First-principles data

decomposition of surface-bound CF3C(O)CC(CF3)O to surface-bound CF2C(O)CC(CF3)O and fluorine adatom on Ir(211) by r2SCAN+rVV10//rev-vdW-DF2 (remark: the same calculation in rev-vdW-DF2 missed its lab check) => activation barrier relative to the adsorbed reactant 0.91 eV
hydrogen transfer from adsorbed SiHN(C(CH3)(NCH3))(CH3) to the Ni/Si-terminated NiSi(111) surface leaving adsorbed SiN(C(CH3)(NCH3))(CH3) by r2SCAN+rVV10//rev-vdW-DF2 (remark: the same calculation in rev-vdW-DF2 missed its lab check; the surface itself rearranges) => activation barrier relative to the adsorbed reactant 0.03 eV
Cl abstraction from adsorbed SiCl3OC(CH3)(CHC(CH3)(O)), giving SiCl2OC(CH3)(CHC(CH3)(O))* + Cl*, on Si-terminated CoSi2(111) by optB88-vdW//rev-vdW-DF2 (remark: the same calculation in rev-vdW-DF2 missed its lab check; a lower, chelated state may have been missed) => activation barrier relative to the adsorbed reactant 1.09 eV
reaction MoCpCl2* → MoCl2* + (Cp)* on Mo(110) by rev-vdW-DF2 (remark: this method missed its lab check; only an estimate, as no saddle converged) => activation barrier relative to the adsorbed reactant 0.82 eV
decomposition of surface-bound Zn(C2H5)2Cl to surface-bound Zn(C2H5)2 and chlorine adatom on Ru(0001) by rev-vdW-DF2 (remark: this method missed its lab check; a reactant or product has no intact minimum; further bonds break past the saddle) => activation barrier relative to the adsorbed reactant 0.10 eV
dissociation of adsorbed CHC into adsorbed CH and adsorbed C on the Si-terminated (112) surface of tetragonal MoSi2 by optB88-vdW//rev-vdW-DF2 (remark: the same calculation in rev-vdW-DF2 missed its lab check; a much lower path may exist) => activation barrier relative to the adsorbed reactant 2.05 eV
cleavage of chlorine from surface-bound SiCl3CH3, with SiCl2CH3 and Cl both staying adsorbed, on NiSi2(111) terminated by silicon by RPBE//rev-vdW-DF2 (remark: the reactant is unbound in this method, so this means little) => activation barrier relative to the adsorbed reactant 1.11 eV
surface reaction Al(N(CH3)2)(C5H5)* → Al(N(CH3)2)* + C5H5* on Al3Sc(111) (Al/Sc termination) by rev-vdW-DF2 (remark: this method missed its lab check) => activation barrier relative to the adsorbed reactant 0.50 eV
reaction AlH2(N(CH3)3)* → AlH2* + N(CH3)3* on Al-terminated θ-CuAl2(001) by rev-vdW-DF2 (remark: this method missed its lab check) => activation barrier relative to the adsorbed reactant 0.79 eV
H elimination from the CH3CH(CH2)CH3 ligand of Ti(CH3CH(CH2)CH3)I3* to give Ti(CH3C(CH2)CH3)I3* and H* on Al-terminated Al3Ti(110) by RPBE//rev-vdW-DF2 (remark: further bonds break past the saddle) => activation barrier relative to the adsorbed reactant 1.39 eV
Al(CH2CHCH2)(CH3)* → Al(CH3)* + CH2CHCH2* on Al/Ir-terminated IrAl(110) by r2SCAN+rVV10//rev-vdW-DF2 (remark: the same calculation in rev-vdW-DF2 missed its lab check) => activation barrier relative to the adsorbed reactant 0.23 eV
cleavage of Ti(C2H4)F3* into TiF3* and C2H4* on γ-TiAl(110) terminated by Al by RPBE//rev-vdW-DF2 (remark: the top lies below the separated reactants or products) => activation barrier relative to the adsorbed reactant 0.79 eV
reaction P2* → 2 P* on Ni-terminated δ-Ni2Si(100) (axes b < a < c) by rev-vdW-DF2 (remark: this method missed its lab check; the saddle has no imaginary mode on a rigid slab; the barrier may be too low, as DFT didn't follow the whole path) => activation barrier relative to the adsorbed reactant 0.25 eV
Ti(CH3)Cl(a) → Ti(CH3)(a) + Cl(a) step on the C49-TiSi2(021) slab terminated by Si (bulk cell with a < c < b) by r2SCAN+rVV10//rev-vdW-DF2 (remark: the same calculation in rev-vdW-DF2 missed its lab check) => activation barrier relative to the adsorbed reactant 0.80 eV
dissociation of adsorbed Zn(C2H5)(acac) into adsorbed Zn(C2H5) and adsorbed acetylacetonate on the (111) surface of Cu, acac: acetylacetonate by RPBE//rev-vdW-DF2 (remark: the reactant is unbound in this method, so this means little) => activation barrier relative to the adsorbed reactant 0.24 eV
the reaction Al(C2H5)3F* → Al(C2H5)2F* + C2H5* on Al-terminated Al3Ta(110) by optB88-vdW//rev-vdW-DF2 (remark: the same calculation in rev-vdW-DF2 missed its lab check) => activation barrier relative to the adsorbed reactant 0.54 eV
decomposition of surface-bound CH3C(CH)(CH3)NH2 to surface-bound CH3C(C)(CH3)NH2 and hydrogen adatom on Co(0001) by RPBE//rev-vdW-DF2 => activation barrier relative to the adsorbed reactant 0.38 eV
decomposition of surface-bound SiHF to surface-bound SiH and fluorine adatom on W(110) by optB88-vdW//rev-vdW-DF2 (remark: the same calculation in rev-vdW-DF2 missed its lab check) => activation barrier relative to the adsorbed reactant 0.76 eV
dissociation step Al(CH3CH(CH2)CH3)F2_ads → Al(CH3CH(CH2)CH3)F_ads + F_ads at the Al-terminated (100) facet of RuAl by optB88-vdW//rev-vdW-DF2 (remark: the same calculation in rev-vdW-DF2 missed its lab check) => activation barrier relative to the adsorbed reactant 1.02 eV, ETS − E(gas-phase reactant) -1.67 eV
the reaction cyclo[CH2CH2CH2CH2CH2CH2CHCH]* → cyclo[CH2CH2CH2CHCH2CH2CHCH]* + H* on Rh(111) by r2SCAN+rVV10//rev-vdW-DF2 (remark: the same calculation in rev-vdW-DF2 missed its lab check; the slab's lower magnetic state isn't used) => activation barrier relative to the adsorbed reactant 0.80 eV, ETS − E(gas-phase reactant) -1.25 eV
ligand dissociation over Si-terminated TaSi2(10-12) (*Ta((CH3)3CN) → *Ta + *(CH3)3CN) by optB88-vdW//rev-vdW-DF2 (remark: the same calculation in rev-vdW-DF2 missed its lab check) => activation barrier relative to the adsorbed reactant 1.07 eV
AlH(CH3)2Cl* → Al(CH3)2Cl* + H* on Al/Rh-terminated RhAl(110) by RPBE//rev-vdW-DF2 (remark: a bond is so stretched that an adsorbate may be little more than its pieces) => activation barrier relative to the adsorbed reactant 0.01 eV